When intermetallic Ir₂TlPb₂ in P3̄m1, No. 164 (uniaxial strain ε = +1.2% along [0001]) is calculated with DFT (PBE), the DOS at EF is 0.347 states/eV per atom.

We ran DFT (LDA) on Re1 S2 Se2 W1 in P6̄m2, No. 187 (at p = 2 GPa) (remark: doubtful) and found that its DOS at EF is 0.792 states/eV per atom.

When CrReO₆ (chromium rhenium oxide) in P4/mmm, No. 123 (at p = 5 GPa) is calculated with DFT (PBE), the DOS at EF is 0.304 states/eV per atom.

We ran DFT (r2SCAN) on Ir and found that its DOS at EF is 0.901 states/eV per atom, its ⟨vF⟩ is 8.236 10⁵ m/s, its Hill-averaged shear modulus GH is 239.5 GPa, its modulus of elasticity (Hill average) is 593.4 GPa, its elastic stiffness coefficient c11 is 635.2 GPa and its elastic stiffness coefficient c12 is 250.2 GPa. When it is measured, the shear modulus is 210 GPa (fcc), the Young's modulus is 538 GPa (fcc, 298 K), the C11 is 600 GPa (single crystal, 294 K) and the C12 is 242 GPa (single crystal, 300 K).

When LuSe (lutetium selenide) in P6₃mc, No. 186 is calculated with DFT (r2SCAN), the DOS at EF is 1.343 states/eV per atom and the ⟨vF⟩ is 2.566 10⁵ m/s.

When I1 P1 Sn2 in Pmc2₁, No. 26 ((100)-plane biaxial strain: -1.5%) is calculated with rev-vdW-DF2, the DOS at EF is 0.234 states/eV per atom, the E(ε) − E(0) is 1.405 meV per atom and the average in-plane stress (tensile positive) is -0.492 GPa.

We ran DFT (PBE) on In₂O (indium oxide) in Pn3̄m, No. 224 and found that its DOS at EF is 0.474 states/eV per atom.

When K₂WCl₆ (potassium tungsten chloride) in Fm3̄m, No. 225 (at p = 1 GPa) is calculated with DFT (r2SCAN), the DOS at EF is 1.277 states/eV per atom.

We ran DFT (PBEsol) on NiAs-type PtSn (uniaxial strain ε = +1% along [112̄0]) and found that its DOS at EF is 0.366 states/eV per atom, its ⟨vF⟩ is 9.796 10⁵ m/s, its E(ε) − E(0) is 0.404 meV per atom and its uniaxial normal stress (compression negative) is 0.511 GPa.

When CoNi2Si6 in Immm (+1.5% biaxial strain in the (001) plane) is calculated with DFT (PBE), the DOS at EF is 0.153 states/eV per atom.

We ran PBE+D3(BJ) on ZnSiN2 in P-6m2 and found that its DOS at EF is 0.267 states/eV per atom and its ⟨vF⟩ is 5.273 10⁵ m/s.

When intermetallic Al₃Sn in C2/m, No. 12 is calculated with DFT (PBEsol), the DOS at EF is 0.437 states/eV per atom and the ⟨vF⟩ is 11.17 10⁵ m/s.

We ran DFT (LDA) on W2Mo3N5 in P-6m2 (+2.4% uniaxial strain along [0001]) (remark: doubtful) and found that its DOS at EF is 0.588 states/eV per atom.

When intermetallic MnWCoNi in Fmmm, No. 69 is calculated with vdW-DF-cx, the DOS at EF is 1.335 states/eV per atom.

When ordered AlP₀.₅As₀.₅ in R3̄m, No. 166 is calculated with revPBE+D3(BJ), the DOS at EF is 0.292 states/eV per atom.

We ran DFT (PBEsol) on Pr₂MnTiO₆ (praseodymium manganese titanium oxide) in Fm3̄m, No. 225 (remark: not the ground state; doubtful) and found that its DOS at EF is 2.244 states/eV per atom and its electron spin polarization in an energy window around EF is 76.23 %.

When ordered Zr₀.₅Hf₀.₅Cu in Pmma, No. 51 (at p = 4 GPa) is calculated with DFT (PBE) (remark: doubtful: the k-mesh, or the interpolation on it, may be too coarse), the DOS at EF is 0.921 states/eV per atom.

We ran LAK on La2NiZnS6 in R-3 (+3% biaxial strain in the (0001) plane) and found that its DOS at EF is 0.330 states/eV per atom.

When S1 Sb1 Sc1 Te2 in R3m, No. 160 is calculated with PBE+D3(BJ), the DOS at EF is 0.009 states/eV per atom.

When intermetallic Mn₃Pt in P6₃/mmc, No. 194 (uniaxial strain ε = +4.5% along [11̄00]) is calculated with revPBE, the DOS at EF is 0.503 states/eV per atom.

We ran DFT (r2SCAN) on Mo1 S2 Se2 Sn1 in P6̄m2, No. 187 and found that its DOS at EF is 0.293 states/eV per atom.

When C2 N3 Nb3 Zr2 in Cm, No. 8 (under uniaxial strain of +4.5% in the [100] direction, other dimensions fixed) is calculated with DFT (PBE), the DOS at EF is 0.360 states/eV per atom.

When L12 TaCo3 in Pm-3m (at 5 GPa) is calculated with DFT (PBEsol) (remark: doubtful), the DOS at EF is 0.852 states/eV per atom.

When B5 C1 Gd1 in P4mm, No. 99 (using the LaB₅C cell parameters) is calculated with DFT (PBE), the DOS at EF is 0.357 states/eV per atom, the electron spin polarization in an energy window around EF is -47.75 % and the maximum local spin moment is 6.534 Bohr magnetons.

When W2Co3Ni3 in Pmmm is calculated with PW91, the DOS at EF is 1.123 states/eV per atom.

We ran DFT (PBEsol) on NiB (nickel boride) in Cmcm, No. 63 and found that its DOS at EF is 0.280 states/eV per atom and its ⟨vF⟩ is 4.700 10⁵ m/s.

When TiSiTe2 in Pmm2 (at 3 GPa) is calculated with rev-vdW-DF2, the DOS at EF is 0.527 states/eV per atom.

When ordered Hf₀.₅Zr₀.₅Se₂ in R3̄m, No. 166 ((0001)-plane biaxial strain: -1%) is calculated with DFT (PBEsol), the DOS at EF is 0.381 states/eV per atom, the E(ε) − E(0) is 3.358 meV per atom and the average in-plane stress (tensile positive) is -2.459 GPa.

We ran MS2 on hexagonal close-packed Mo and found that its DOS at EF is 1.200 states/eV per atom, its ⟨vF⟩ is 5.489 10⁵ m/s and its energy relative to bcc is 480.1 meV per atom.

When ordered Hf₀.₂₅Zr₀.₇₅N in P4/mmm, No. 123 is calculated with r2SCAN+rVV10, the DOS at EF is 0.303 states/eV per atom.

When intermetallic Mn₂Fe₃ in C2/m, No. 12 is calculated with DFT (PBEsol), the DOS at EF is 1.467 states/eV per atom, the electron spin polarization in an energy window around EF is 60.50 % and the maximum local spin moment is 2.118 Bohr magnetons.

We ran optB88-vdW on monoclinic NbTe2 in C2/m (at 1.5 GPa) and found that its DOS at EF is 0.406 states/eV per atom.